Simulation summary

Compound & Symmetry & System & Method & Result \\
\hline
LaYAl2 & P4/mmm & - & MS0 & D(E) averaged from about 0.2 eV below to about 0.2 eV above E_F 0.352 states/eV per atom; average band velocity magnitude at E_F 4.998 10⁵ m/s \\
Ba5Mg & P4/mmm & - & r2SCAN & D(E) averaged from about 0.2 eV below to about 0.2 eV above E_F 1.567 states/eV per atom; modulus of rigidity (Hill average) 4.67 GPa; E_VRH 11.99 GPa; ΔE relative to C2/m -10.24 meV atom⁻¹; Poisson's ratio (Hill) 0.285; polycrystalline longitudinal elastic wave velocity v_l 2.157 km/s \\
Li4Zn3 & R-3m & initially R-3m & rMS-RPBEl & D(E) averaged from about 0.2 eV below to about 0.2 eV above E_F 0.290 states/eV per atom \\
Y3Au2Ag3 & P-62m & uniaxial strain ∥ [11-20]: +3% & MS-PBEl & D(E) averaged from about 0.2 eV below to about 0.2 eV above E_F 0.541 states/eV per atom \\
D019 MoCo3 & P63/mmc & -2% uniaxial strain along [1-100] & r2SCAN & D(E) averaged from about 0.2 eV below to about 0.2 eV above E_F 0.668 states/eV per atom; spin polarisation in the vicinity of the Fermi level 21.24 %; largest local spin magnetic moment μ_spin 0.771 μ_B \\
Co2PtPd & P4/mmm & uniaxial strain ∥ [001]: -1% & HSE06 & D(E) averaged from about 0.2 eV below to about 0.2 eV above E_F 0.450 states/eV per atom; spin polarisation in the vicinity of the Fermi level -53.50 %; largest local spin magnetic moment μ_spin 2.384 μ_B \\
CoPt2Cu2 & P-3m1 & lattice parameters set to CoNi2Cu2 values & r2SCAN & D(E) averaged from about 0.2 eV below to about 0.2 eV above E_F 0.573 states/eV per atom; spin polarisation in the vicinity of the Fermi level -53.65 %; largest local spin magnetic moment μ_spin 1.839 μ_B \\
Ag5Al2 & I4/mmm & external pressure of 2.5 GPa & PBEsol & D(E) averaged from about 0.2 eV below to about 0.2 eV above E_F 0.228 states/eV per atom \\